Pb₆Te₃SeBr₄ (P1) was studied in PBEsol, where its mixing enthalpy with respect to C2/m Pb₃Te₂Br₂ and C2/m Pb₃Se₂Br₂ equals 3.377 meV atom⁻¹.